Calculated properties

crystal; symmetry; system; method; remark; result
HfO₂ on InGaZnO₄ (both amorphous); -; "Hf atom (bonded to 6 O at 2.03 to 2.19 Å; 3.4 Å from the defect's centre; 0.1 Å into the amorphous InGaZnO4 from the interface) at an O vacancy with added H (charge +3; 2.7 Å into the amorphous HfO2 from the interface) in a stack"; r²SCAN ΔSCF on HSE06 geometries; "atoms' shifts narrowly missed their lab check; one small model of the interface; includes a wider rearrangement of the stack; atoms move off their sites; the passivant doesn't stay bonded at the defect; the frozen core made Hf's shifts 21% too large in test molecules"; XPS binding-energy shift of Hf 4f from the same atom's defect-free value 0.38 eV
HfO2 on Si(001); -; "Hf atom (bonded to 6 O at 2.06 to 2.42 Å; 2.1 Å from the defect's centre; 6.8 Å into the amorphous HfO2 from the interface) at an O vacancy (charge 0; 5.3 Å into the amorphous HfO2 from the interface) in a stack"; HSE06 ΔSCF; "atoms' shifts narrowly missed their lab check; one small model of the interface; the frozen core made Hf's shifts 21% too large in test molecules"; XPS binding-energy shift of Hf 4f from the same atom's defect-free value -0.53 eV
HfO₂ on InGaZn₄O₇ (both amorphous); -; "Hf atom (bonded to 5 O at 1.99 to 2.16 Å; 2.4 Å from the defect's centre; 0.4 Å into the amorphous HfO2 from the interface) at an O vacancy (charge +2; 0.6 Å into the amorphous InGaZn4O7 from the interface) in a stack"; HSE06 ΔSCF; "atoms' shifts narrowly missed their lab check; one small model of the interface; includes a wider rearrangement of the stack; the frozen core made Hf's shifts 21% too large in test molecules"; XPS binding-energy shift of Hf 4f from the same atom's defect-free value 0.44 eV
HfO2/SiO2 on Si(001); -; "Hf atom (bonded to 7 O at 2.01 to 2.39 Å; 2.3 Å from the defect's centre; 2.0 Å into the amorphous HfO2 from the SiO2/HfO2 interface nearest the channel's upper face) at an O vacancy (charge +2; 3.5 Å into the amorphous HfO2 from the SiO2/HfO2 interface nearest the channel's upper face) in a stack"; HSE06 ΔSCF; "atoms' shifts narrowly missed their lab check; one small model of the interface; atoms move off their sites; the defect has rebonded away from its first site; without the defect, a final state kept from drawing electrons into an empty level; a final state kept from drawing electrons into an empty level; the frozen core made Hf's shifts 21% too large in test molecules"; XPS binding-energy shift of Hf 4f from the same atom's defect-free value 0.98 eV
HfO₂ on In₃GaZn₂O₈ (both amorphous); -; "Hf atom (bonded to 6 O at 1.95 to 2.42 Å; 2.2 Å from the defect's centre; 5.0 Å into the amorphous HfO2 from the other interface) at an O vacancy (charge +2; 5.5 Å into the amorphous HfO2 from the interface) in a stack"; PBEsol ΔSCF on HSE06 geometries; "atoms' shifts narrowly missed their lab check; one small model of the interface; includes a wider rearrangement of the stack; atoms move off their sites; the frozen core made Hf's shifts 21% too large in test molecules"; "Hf 4f binding energy shift relative to the average inside the defect-free amorphous HfO₂ 0.13 eV; hafnium 4f chemical shift excluding final-state screening, referred to the average photoemission line inside the amorphous HfO₂ film without the defect 0.09 eV; total minus initial-state Hf 4f BE shift, both measured from the mean line inside the amorphous HfO₂ with the defect absent 0.04 eV"
HfO₂ on (001)-oriented Ge; -; "Hf atom (bonded to 7 O at 1.97 to 2.82 Å and 1 Cl at 3.03 Å; bonded to the added Cl; 2.0 Å into the amorphous HfO2 from the interface) at a Ge dangling bond (backed by three Ge) with added Cl (charge 0; 0.2 Å into the amorphous HfO2 from the interface) in a stack"; PBEsol ΔSCF on HSE06 geometries; "atoms' shifts narrowly missed their lab check; one small model of the interface; includes a wider rearrangement of the stack; the frozen core made Hf's shifts 21% too large in test molecules"; "Hf 4f binding energy shift relative to the average inside the defect-free amorphous HfO₂ 0.52 eV; hafnium 4f chemical shift excluding final-state screening, referred to the average photoemission line inside the amorphous HfO₂ film without the defect 0.69 eV; total minus initial-state Hf 4f BE shift, both measured from the mean line inside the amorphous HfO₂ with the defect absent -0.17 eV"
Mo(110)/m-HfO₂(010)/Mo(110) (+5.6 O/nm²); -; "Hf atom (bonded to 6 O at 2.04 to 2.23 Å; 2.1 Å from the defect's centre; 3.2 Å into the monoclinic HfO2(010) from the electrode's outer plane) at an O vacancy (4.4 Å into the monoclinic HfO2(010) from the electrode's outer plane) in a stack"; r²SCAN ΔSCF; "atoms' shifts narrowly missed their lab check; one small model of the interface; the frozen core made Hf's shifts 21% too large in test molecules"; XPS binding-energy shift of Hf 4f from the same atom's defect-free value -0.56 eV
amorphous HfO2 on amorphous Al2O3; -; "Hf atom (bonded to 6 O at 1.92 to 2.23 Å; 3.0 Å from the defect's centre; 5.9 Å into the amorphous HfO2 from the other interface) at interstitial H (charge +1; 4.7 Å into the amorphous HfO2 from the interface) in a stack"; HSE06 ΔSCF; "atoms' shifts narrowly missed their lab check; one small model of the interface; the frozen core made Hf's shifts 21% too large in test molecules"; Hf 4f binding energy shift relative to the average inside the defect-free amorphous HfO₂ -0.17 eV
amorphous HfO2 on amorphous InGa3Zn2O8; -; "Hf atom (bonded to 5 O at 2.01 to 2.28 Å and 1 Hf at 3.26 Å; 2.1 Å from the defect's centre; 2.5 Å into the amorphous HfO2 from the interface) at an O vacancy (charge 0; 1.1 Å into the amorphous HfO2 from the interface) in a stack"; HSE06 ΔSCF; "atoms' shifts narrowly missed their lab check; one small model of the interface; the frozen core made Hf's shifts 21% too large in test molecules"; XPS binding-energy shift of Hf 4f from the same atom's defect-free value -0.87 eV
HfO₂ on SiO₂ (both amorphous); -; "Hf atom (bonded to 7 O at 2.02 to 2.71 Å; bonded to the added O; 1.6 Å into the amorphous HfO2 from the interface) at interstitial O (charge 0; 1.8 Å into the amorphous HfO2 from the interface) in a stack"; HSE06 ΔSCF; "atoms' shifts narrowly missed their lab check; one small model of the interface; includes a wider rearrangement of the stack; atoms move off their sites; the frozen core made Hf's shifts 21% too large in test molecules"; XPS binding-energy shift of Hf 4f from the same atom's defect-free value 0.21 eV
monolayer WS₂ capped with amorphous HfO₂; -; "Hf atom (bonded to 6 O at 2.00 to 2.43 Å and 1 Cl at 2.44 Å; bonded to the added Cl; 2.6 Å into the amorphous HfO2 from the interface) at an O dangling bond (backed by two Hf) with Cl in place of the O (charge 0; 1.0 Å into the amorphous HfO2 from the interface) in a stack"; HSE06 ΔSCF on HSE06+D3(BJ) geometries; "atoms' shifts narrowly missed their lab check; one small model of the interface; the frozen core made Hf's shifts 21% too large in test molecules"; Hf 4f binding energy shift relative to the average inside the defect-free amorphous HfO₂ -0.31 eV
beta-silicon nitride; P6₃/m; (Hf_Si–Va_N) defect complex, charge -3, on the N site with 3 Si at 1.73 to 1.74 Å, atom: Hf with 3 N at 2.05 to 2.09 Å and 2 Si at 2.57 Å, part of the defect; HSE06 ΔSCF on r²SCAN geometries; "such values missed their lab check, which had only other elements; the frozen core may make Hf's shifts 10 to 20% too large"; Hf 4f core-level binding energy shift relative to substitutional Hf on the Si site in charge state 0 -3.79 eV
monoclinic HfO₂(010) sandwiched between TiN(001) electrodes; -; "Hf atom (bonded to 6 O at 2.00 to 2.36 Å and 1 N at 2.64 Å; 2.5 Å from the defect's centre; 2.8 Å into the monoclinic HfO2(010) from the electrode's outer plane) at an O vacancy (4.4 Å into the monoclinic HfO2(010) from the electrode's outer plane) in a stack"; LAK ΔSCF on r²SCAN geometries; "atoms' shifts narrowly missed their lab check; one small model of the interface; the stack has a lower, rebuilt form; without the defect, a final state screened by an electron from the metal, up to 1 eV under the poorly screened one; a final state screened by an electron from the metal, up to 1 eV under the poorly screened one; the frozen core made Hf's shifts 21% too large in test molecules"; XPS binding-energy shift of Hf 4f from the same atom's defect-free value -0.40 eV
amorphous HfO2 on monolayer MoS2; -; "Hf atom (bonded to 6 O at 1.92 to 2.39 Å; 2.5 Å from the defect's centre; 6.1 Å into the amorphous HfO2 from the interface) at an O vacancy (charge +2; 4.2 Å into the amorphous HfO2 from the interface) in a stack"; HSE06 ΔSCF on HSE06+D3(BJ) geometries; "atoms' shifts narrowly missed their lab check; one small model of the interface; the frozen core made Hf's shifts 21% too large in test molecules"; XPS binding-energy shift of Hf 4f from the same atom's defect-free value 0.78 eV
monoclinic hafnia; -; (S_O–Liᵢ) defect complex, charge +1, on the O site with 3 Hf at 2.04 to 2.14 Å, atom: Hf with 6 O at 2.03 to 2.41 Å, 1 S at 2.37 Å and 1 Li at 2.49 Å, 2.4 Å from the defect; PBEsol ΔSCF on r²SCAN geometries; "such values missed their lab check, which had only other elements; the frozen core may make Hf's shifts 10 to 20% too large"; ΔBE(Hf 4f) vs. defect-free bulk -0.11 eV
orthorhombic Hf₀.₅Zr₀.₅O₂(100)/amorphous SiO₂ stack; -; "Hf atom (bonded to 7 O at 1.99 to 2.61 Å and 1 F at 2.17 Å; bonded to the added F; 0.7 Å into the orthorhombic Hf0.5Zr0.5O2 from the interface) at an O vacancy with added F (charge +1; 0.7 Å into the orthorhombic Hf0.5Zr0.5O2 from the interface) in a stack"; r²SCAN ΔSCF on HSE06 geometries; "atoms' shifts narrowly missed their lab check; one small model of the interface; the alloy is an ordered stand-in; the frozen core made Hf's shifts 21% too large in test molecules"; XPS binding-energy shift of Hf 4f from the same atom's defect-free value 0.74 eV
aluminum nitride; -; (Ca_Al–Hf_Al) defect complex, charge 0, atom: Hf with 5 N at 1.98 to 2.84 Å, part of the defect; PBEsol ΔSCF on r²SCAN geometries; "such values missed their lab check, which had only other elements; the frozen core may make Hf's shifts 10 to 20% too large"; Hf 4f core-level binding energy shift relative to substitutional Hf on the Al site in charge state +1 -0.75 eV
alpha-aluminum oxide; R-3c; (Hf_Al–Va_Al) defect complex, charge -2, atom: Hf with 6 O at 1.89 to 2.24 Å, part of the defect; r²SCAN ΔSCF; "such values missed their lab check, which had only other elements; the frozen core may make Hf's shifts 10 to 20% too large"; "Hf 4f core-level binding energy shift relative to substitutional Hf on the Al site in charge state +1 -1.17 eV; Hf 4f initial-state CLS vs. Hf_Al (q = +1) -1.15 eV; final-state contribution to the Hf 4f core-level shift relative to Hf on the Al site in charge state +1 -0.02 eV"